When Sr2MgO2F2 (space group I4/mmm, tetragonal) is calculated with r²SCAN, the magnetic moment is 0.00 μB per atom.
When Mg14InPb (space group P4/mmm, tetragonal) is calculated with r²SCAN, the magnetic moment is 0.00 μB per atom.
We ran r2SCAN+rVV10 on PbSiO4 (space group I41/amd) and found that its magnetic moment is 0.00 μB per atom.
We ran r²SCAN on LaMnTi2O6 (space group P42/nmc) (remark: the magnetic order is undecided) and found that its magnetic moment is 0.10 μB per atom.
When Ba2LuBO2N2 (space group C2/m, monoclinic) is calculated with r²SCAN, the magnetic moment is 0.00 μB per atom.
When W4Co2InSn (space group Cmcm) is calculated with r²SCAN, the magnetic moment is 0.00 μB per atom.
We ran BEEF-vdW on ScMg3 (space group I-43m, cubic) and found that its magnetic moment is 0.00 μB per atom.
When zinc-blende ZnS (space group F-43m) is calculated with r2SCAN+rVV10, the magnetic moment is 0.00 μB per atom.
We ran vdW-DF3-opt2 on AlGeTe (space group R-3m, rhombohedral) and found that its magnetic moment is 0.00 μB per atom.
We ran r2SCAN+U on Ce7Ni2O16 (space group I4/mmm, tetragonal) and found that its magnetic moment is 0.00 μB per atom.
When CsIrPtSi2 (space group I-4m2, tetragonal) is calculated with r²SCAN, the magnetic moment is 0.00 μB per atom.
When SrCaMgTeO6 (space group Pc) is calculated with r²SCAN, the magnetic moment is 0.00 μB per atom.
When RbKCu2Te2 (space group P2/m, monoclinic) is calculated with r²SCAN, the magnetic moment is 0.00 μB per atom.
When low clinoferrosilite (iron(II) metasilicate) is calculated with r2SCAN+U, the magnetic moment is 0.00 μB per atom.
When tetragonal trizinc diphosphide is calculated with r²SCAN, the magnetic moment is 0.00 μB per atom.
We ran r2SCAN+rVV10 on Gd3NbO7 (space group Cmcm, orthorhombic) (remark: the magnetic order is undecided) and found that its magnetic moment is 0.00 μB per atom.